DFT results

1. Cu₂ZnSiTeSe₃ (P1), (010) surface plane: r²SCAN surface energy per unit area 0.39 J/m²
2. Ba₃MoO₆ (P2₁/c), (010) surface plane: r²SCAN surface energy per unit area 0.65 J/m²